First-principles data

Compound, System, Method, Remark, Segregation-induced change in GB specific resistance [fΩ m²], RA [fΩ m²], Mean electron reflection probability [%], Landauer conductance per unit area [×10¹⁵ S/m²]
C at the (112̄2)[11̄00] symmetric tilt grain boundary in hcp Ru, "interstitial, 1.06 solute atoms/nm²", LAK + Landauer transport, the same calculation in r2SCAN missed its lab check on pure metals' clean boundaries; may not be converged, 0.004, 0.397, 40.1, 1.010
Ti at the Σ9 (114)[11̄0] symmetric tilt grain boundary in bcc Mo, "Mo-site substitution, solute areal density 1.19 nm⁻²", PBEsol + Landauer transport, the same calculation in r2SCAN missed its lab check on pure metals' clean boundaries; may not be converged, -0.014, 0.825, 51.2, 0.6200
"W at the Σ11 STGB (boundary plane (113), tilt axis [11̄0]) in fcc Ir", "Ir-site substitution, solute areal density 2.72 nm⁻²", r²SCAN + Landauer transport, this method missed its lab check on pure metals' clean boundaries; may not be converged, 0.131, 0.415, 45.8, 1.104
H solute at the Cu Σ5(210)[001] STGB (fcc), "interstitial, 1.17 solute atoms/nm²", LAK + Landauer transport, the same calculation in r2SCAN missed its lab check on pure metals' clean boundaries, 0.026, 0.172, 16.6, 0.9633
"W at the Σ11 STGB (boundary plane (113), tilt axis [11̄0]) in fcc Rh", "Rh-site substitution, solute areal density 1.19 nm⁻²", LAK + Landauer transport, the same calculation in r2SCAN missed its lab check on pure metals' clean boundaries; the solute hardly binds there; the solute's site lies off the boundary plane; may not be converged, 0.056, 0.242, 36.5, 1.510